- ordered Ba0.5Sr0.5Mg2 (F-43m, cubic), neutral Ba self-interstitial, supercell size: 24 atoms: HSE average DOS within approximately ±0.4 eV of the Fermi level 0.636 states/eV per atom
- ordered Ta1.75Nb0.25N (P3m1, trigonal), neutral missing Ta atom (site 5 of 7), supercell size: 48 atoms: r2SCAN+SOC average DOS within approximately ±0.4 eV of the Fermi level 0.414 states/eV per atom
- Y3Pt2AuZn3 (P31m, trigonal): HISS average DOS within approximately ±0.4 eV of the Fermi level 0.539 states/eV per atom
- A15 Mo3Al (Pm-3n), Sn substituting for Mo, 1 in 24: optB88-vdW average DOS within approximately ±0.4 eV of the Fermi level 0.528 states/eV per atom
- Hf3Co2Ga4 (P3, trigonal): r²SCAN average DOS within approximately ±0.4 eV of the Fermi level 0.468 states/eV per atom
- beta′-Mg9Si5, Zr on the Mg site (11-fold site), 1/18 substitution: r²SCAN average DOS within approximately ±0.4 eV of the Fermi level 0.237 states/eV per atom
- Ag2Cu7Al3 (Imm2, orthorhombic): HSE average DOS within approximately ±0.4 eV of the Fermi level 0.228 states/eV per atom
- Pt2B (Fddd, orthorhombic), neutral Pt self-interstitial, supercell size: 24 atoms: LAK average DOS within approximately ±0.4 eV of the Fermi level 0.344 states/eV per atom
- Y2Co2Zn (P4/mbm, tetragonal): LDA average DOS within approximately ±0.4 eV of the Fermi level 0.939 states/eV per atom
- PdIn (C2/m, monoclinic): HSE average DOS within approximately ±0.4 eV of the Fermi level 0.307 states/eV per atom
- Ir4MgZnAl2 (I4/mmm, tetragonal): HSE average DOS within approximately ±0.4 eV of the Fermi level 0.205 states/eV per atom
- Zr2RuGa8 (P4/mmm, tetragonal), In on the Ga site (site 2 of 3), 1/32 substitution: HSE average DOS within approximately ±0.4 eV of the Fermi level 0.317 states/eV per atom
- Au5AgGa2 (I4/mcm): WC average DOS within approximately ±0.4 eV of the Fermi level 0.258 states/eV per atom
- OsSi (Pm-3m, cubic), neutral missing Si atom, supercell size: 32 atoms: HSE average DOS within approximately ±0.4 eV of the Fermi level 0.269 states/eV per atom
- Y2TaPd9 (P4/mmm, tetragonal), neutral missing Pd atom (site 4 of 4), supercell size: 24 atoms: r2SCAN+rVV10+SOC average DOS within approximately ±0.4 eV of the Fermi level 0.203 states/eV per atom
- A15 Ti3Ir (Pm-3n, cubic), Ga on the Ti site, 1/24 substitution: vdW-DF3-opt2 average DOS within approximately ±0.4 eV of the Fermi level 1.274 states/eV per atom
- LaAg2Al2 (P4/nmm, tetragonal), neutral missing Ag atom (5-fold site), supercell size: 40 atoms: vdW-DF average DOS within approximately ±0.4 eV of the Fermi level 0.613 states/eV per atom
- Mn3FeAl4 (P4/mmm), Ga substituting for Fe, 1 in 4: r²SCAN average DOS within approximately ±0.4 eV of the Fermi level 0.469 states/eV per atom, spin polarization near EF -32.30 %, total spin moment per cell 34.02 Bohr magnetons, maximum local spin moment 2.775 Bohr magnetons
- LaPt3Al2 (Cmcm, orthorhombic), neutral La self-interstitial, supercell size: 24 atoms: r²SCAN average DOS within approximately ±0.4 eV of the Fermi level 0.423 states/eV per atom
- SrMg2YAu4 (R-3m, rhombohedral), neutral Au-on-Mg antisite, supercell size: 32 atoms: HSE average DOS within approximately ±0.4 eV of the Fermi level 0.410 states/eV per atom
- MgTiPt6 (P4/mmm, tetragonal), neutral Pt-on-Mg antisite, supercell size: 32 atoms: r²SCAN average DOS within approximately ±0.4 eV of the Fermi level 0.704 states/eV per atom
- ZrMnPt2 (I4/mmm, tetragonal): r²SCAN average DOS within approximately ±0.4 eV of the Fermi level 0.557 states/eV per atom, spin polarization near EF -36.39 %, maximum local spin moment 4.102 Bohr magnetons
- ordered Si0.5Sn0.5 (I-4m2, tetragonal), Ge on the Sn site (next to 4 Sn), 10% Ge substitution: r²SCAN average DOS within approximately ±0.4 eV of the Fermi level 0.049 states/eV per atom
- HfCrPt6 (P4/mmm), neutral Pt vacancy (next to 2 Cr, 2 Hf and 8 Pt), 32-atom cell: GGA-PBEsol average DOS within approximately ±0.4 eV of the Fermi level 0.837 states/eV per atom, spin polarization near EF 54.89 %, total spin moment per cell 11.24 Bohr magnetons, maximum local spin moment 2.999 Bohr magnetons
- Ni2AuGa (P4/mmm, tetragonal), neutral missing Au atom, supercell size: 32 atoms: WC average DOS within approximately ±0.4 eV of the Fermi level 0.811 states/eV per atom
- CuGe3As4 (Pmn21, orthorhombic): HSE average DOS within approximately ±0.4 eV of the Fermi level 0.305 states/eV per atom
- Ta2GaC MAX phase (P63/mmc), Li substituting for Ga, 1 in 8: HSE average DOS within approximately ±0.4 eV of the Fermi level 0.287 states/eV per atom
- TaMo3Se8 (Pm, monoclinic): LDA average DOS within approximately ±0.4 eV of the Fermi level 0.324 states/eV per atom
- Au5Sn (R32, rhombohedral), Ca on the Sn site, 1/4 substitution: HSE average DOS within approximately ±0.4 eV of the Fermi level 0.239 states/eV per atom
- MnHgSe2 (P63/mmc, hexagonal), neutral missing Hg atom, supercell size: 32 atoms: LDA average DOS within approximately ±0.4 eV of the Fermi level 0.458 states/eV per atom, spin polarization near EF -34.39 %, total spin moment per cell 22.73 Bohr magnetons, maximum local spin moment 2.852 Bohr magnetons
- 1T-HfTe2 (P-3m1, trigonal), Br on the Te site, 1/18 substitution: r2SCAN+D3(BJ) average DOS within approximately ±0.4 eV of the Fermi level 0.266 states/eV per atom
- tetragonal FeSi2: vdW-DF3-opt2 average DOS within approximately ±0.4 eV of the Fermi level 0.429 states/eV per atom